First-principles data

Q: What does r²SCAN + one-dimensional multiphonon theory with HSE06 coupling give for the vacancy–Ga complex (V_O–Ga_Zn) in IGZO (InGaZnO4) (#10) (no cation disorder, O site with first shell of 3 In + 1 Zn at mean distance 2.12 Å, net spin moment 0 μB in charge state +3 and 1 μB in charge state +2) (remark: one charge is never the lowest (negative U); the pair isn't bound at some charges; the repulsion is overstated; such values missed their lab check badly, and real capture can be far faster)?
A: The direct nonradiative multiphonon hole capture cross section at T = 300 K, initial charge state +2 is 7.2e-24 cm².

Q: What does HISS + one-dimensional multiphonon theory with HSE06 coupling give for Re substituting for Si in low quartz (silica) (N↑ − N↓ equivalent to 1 μB at q = 0 and 2 μB at q = -1, higher-lying local minimum at q = -1) (remark: from an extrapolated curve; other routes probably dominate; depends on where the coupling is taken; such values missed their lab check badly, and real capture can be far faster)?
A: The direct non-radiative multiphonon capture cross-section for electrons at 300 K, defect initially in charge state 0 is 4.3e-19 cm².

Q: What does r²SCAN + one-dimensional multiphonon theory with HSE06 coupling give for Tc substituting for Hf in monoclinic hafnium oxide (total spin moment of 1 μB in the +2 charge state and 2 μB in the +1 charge state) (remark: the host also self-traps holes; such values missed their lab check badly, and real capture can be far faster)?
A: The direct nonradiative multiphonon hole capture cross section at T = 300 K, initial charge state +1 is 6.3e-19 cm².

Q: What does r²SCAN + one-dimensional multiphonon theory with HSE06 coupling give for W on Ga's site in beta-Ga2O3 (C2/m) (on the Ga site with 6 O neighbours at a mean 2.00 Å, net spin 1 μB at charge +2 and 2 μB at charge +1) (remark: from an extrapolated curve; other routes probably dominate; such values missed their lab check badly, and real capture can be far faster)?
A: The direct non-radiative multiphonon capture cross-section for electrons at 300 K, defect initially in charge state +2 is 1.6e-15 cm².

Q: What does HISS + one-dimensional multiphonon theory with HSE06 coupling give for a substitutional Ta dopant in diamond cubic silicon (total spin moment of 1 μB in the 0 charge state and 2 μB in the -1 charge state) (remark: other routes probably dominate; such values missed their lab check badly, and real capture can be far faster)?
A: The direct non-radiative multiphonon capture cross-section for electrons at 300 K, defect initially in charge state 0 is 4.6e-22 cm².

Task: estimate the DD-r²SCAN + one-dimensional multiphonon theory with HSE06 coupling result for antisite N on the Ga sublattice in alpha-gallium nitride (N↑ − N↓ equivalent to 0 μB at q = 0 and 1 μB at q = -1, higher-lying local minimum at q = 0) (remark: from an extrapolated curve; other routes probably dominate; depends on where the coupling is taken; such values missed their lab check badly, and real capture can be far faster).
Answer: direct nonradiative multiphonon hole capture cross section at T = 300 K, initial charge state -1 6.6e-19 cm²

Q: What does DD-r²SCAN + one-dimensional multiphonon theory with HSE06 coupling give for vanadium substituting for Si in beta-silicon nitride (#176) (total spin moment of 1 μB in the 0 charge state and 2 μB in the -1 charge state) (remark: other routes probably dominate; depends on where the coupling is taken; such values missed their lab check badly, and real capture can be far faster)?
A: The direct nonradiative multiphonon hole capture cross section at T = 300 K, initial charge state -1 is 1e-22 cm².

Task: estimate the HSE06 + one-dimensional multiphonon theory result for interstitial C in 4H-SiC (P63mc) (net spin 0 μB at charge +2 and 1 μB at charge +1) (remark: such values missed their lab check badly, and real capture can be far faster).
Answer: direct nonradiative multiphonon hole capture cross section at T = 300 K, initial charge state +1 6.5e-19 cm², direct nonradiative multiphonon hole capture cross section at T = 150 K, initial charge state +1 9.3e-20 cm², direct nonradiative multiphonon hole capture cross section at T = 450 K, initial charge state +1 1.8e-18 cm², hole capture coefficient Cp at 300 K by direct multiphonon capture, initial charge state +1 5.9e-12 cm³/s and apparent activation energy Eσ for hole capture at charge +1, from the cross-section near 300 K 0.07 eV

Q: What does DD-r²SCAN + one-dimensional multiphonon theory with HSE06 coupling give for interstitial Ru in α-Al2O3 (R-3c) (net spin 1 μB at charge +1 and 2 μB at charge 0) (remark: the spin is unsure; near or past the s-wave limit, so it only shows fast capture; such values missed their lab check badly, and real capture can be far faster)?
A: The direct non-radiative multiphonon capture cross-section for electrons at 300 K, defect initially in charge state +1 is 5e-15 cm².

Task: estimate the HSE06 + one-dimensional multiphonon theory result for a vacancy of O in HfSiO4 (I41/amd) (net spin 1 μB at charge -1 and 0 μB at charge -2) (remark: one charge is never the lowest (negative U); the spin is unsure; a lower electronic state was found; the repulsion is overstated; such values missed their lab check badly, and real capture can be far faster).
Answer: direct non-radiative multiphonon capture cross-section for electrons at 300 K, defect initially in charge state -1 8.7e-19 cm², direct non-radiative multiphonon capture cross-section for electrons at 150 K, defect initially in charge state -1 5.9e-20 cm², direct non-radiative multiphonon capture cross-section for electrons at 450 K, defect initially in charge state -1 2.8e-18 cm², nonradiative electron capture coefficient at 300 K, direct multiphonon emission, for a center initially in charge state -1 4.1e-12 cm³/s and Eσ for electron capture near 300 K, initial charge state q = -1 0.08 eV

Q: What does DD-r²SCAN + one-dimensional multiphonon theory with HSE06 coupling give for Hg substituting for Zr in m-zirconia (N↑ − N↓ equivalent to 0 μB at q = 0 and 1 μB at q = -1, higher-lying local minimum at q = 0) (remark: a lower electronic state was found; one charge is never the lowest (negative U); the host also self-traps holes; near or past the s-wave limit, so it only shows fast capture; such values missed their lab check badly, and real capture can be far faster)?
A: The direct nonradiative multiphonon hole capture cross section at T = 300 K, initial charge state -1 is 2.3e-14 cm².